Simulation summary

[r²SCAN] ZrC (zirconium monocarbide) [Fm-3m, No. 225], in tension along [100], other stresses relaxed: distance between the Zr-C neighbours that the load stretches most (at 0% tensile strain) = 2.356 Å, distance between the Zr-C neighbours that the load stretches most (at 1% tensile strain) = 2.380 Å, distance between the Zr-C neighbours that the load stretches most (at 2.5% tensile strain) = 2.415 Å, distance between the Zr-C neighbours that the load stretches most (at 5% tensile strain) = 2.474 Å, distance between the Zr-C neighbours that the load stretches most (at 7.5% tensile strain) = 2.533 Å